With DFT (r2SCAN), we obtain for VFe2NiPt (P2/m) (1 + 1 superlattice) (remark: doubtful) an electronic density of states near the Fermi level (within about 0.4 eV) of 0.779 states/eV per atom, a spin polarization near the Fermi level of -35.50 % and a max. atomic spin moment m_s of 2.855 Bohr magnetons.
With SOGGA, we obtain for L10 IrV (P4/mmm, tetragonal) an electronic density of states near the Fermi level (within about 0.4 eV) of 1.051 states/eV per atom.
With DFT (PBEsol), we obtain for Al₂Co₂CuTi (Amm2, orthorhombic) an electronic density of states near the Fermi level (within about 0.4 eV) of 0.558 states/eV per atom.
Calculations on La2Lu2Ge2O (I4/mmm) with hybrid DFT (HSE06) yield an electronic density of states near the Fermi level (within about 0.4 eV) of 0.598 states/eV per atom.
With DFT (PBEsol), we obtain for Fe₄GeMn₂Si (P4/mmm, tetragonal) (2 + 2 superlattice) an electronic density of states near the Fermi level (within about 0.4 eV) of 0.882 states/eV per atom, a spin polarization near the Fermi level of -18.85 %, a max. atomic spin moment m_s of 2.310 Bohr magnetons, an E_MAE (easy axis > 0) of -0.074 meV atom⁻¹, a MAE density (easy axis if positive) of -1.059 MJ/m³ and an orbital magnetic moment of the most magnetic element of 0.019 Bohr magnetons.
Calculations on ordered YSn₀.₅Ge₀.₅ (Amm2, orthorhombic) (3 + 3 superlattice) with hybrid DFT (HSE06) yield an electronic density of states near the Fermi level (within about 0.4 eV) of 0.421 states/eV per atom.
With hybrid DFT (HSE06), we obtain for Co₂CrRu (I4̄m2, tetragonal) an electronic density of states near the Fermi level (within about 0.4 eV) of 0.801 states/eV per atom.
Calculations on MoFePt2 (P4/mmm) with hybrid DFT (HSE06) yield an electronic density of states near the Fermi level (within about 0.4 eV) of 0.365 states/eV per atom, a spin polarization near the Fermi level of -15.51 % and a max. atomic spin moment m_s of 3.455 Bohr magnetons.
Calculations on Cr3Si-type AlNb₃ with hybrid DFT (HSE06) yield an electronic density of states near the Fermi level (within about 0.4 eV) of 0.955 states/eV per atom.
Calculations on ordered Ni₃Si₀.₅Ge₀.₅ (Fm3̄m, cubic) (1 + 1 superlattice) with LAK yield an electronic density of states near the Fermi level (within about 0.4 eV) of 0.673 states/eV per atom.
With DFT (r2SCAN), we obtain for rutile-type O₂Ru an electronic density of states near the Fermi level (within about 0.4 eV) of 0.608 states/eV per atom.
Calculations on B₂W (R3̄m, rhombohedral) with DFT (r2SCAN) yield an electronic density of states near the Fermi level (within about 0.4 eV) of 0.267 states/eV per atom.
With DFT (PBEsol), we obtain for Au₄LaSn₄Sr (P4/nmm, tetragonal) (2 + 2 superlattice) an electronic density of states near the Fermi level (within about 0.4 eV) of 0.397 states/eV per atom.
Calculations on TiVB2 (Pmc21) (2 + 2 superlattice) with TPSS yield an electronic density of states near the Fermi level (within about 0.4 eV) of 0.428 states/eV per atom.
Calculations on AlGaHf₂In₂Ti₂ (Pmm2, orthorhombic) (1 + 1 superlattice) with DFT (LDA) yield an electronic density of states near the Fermi level (within about 0.4 eV) of 0.751 states/eV per atom.
With DFT (r2SCAN), we obtain for AgAuV (C2/m, monoclinic) (2 + 2 superlattice) an electronic density of states near the Fermi level (within about 0.4 eV) of 0.567 states/eV per atom.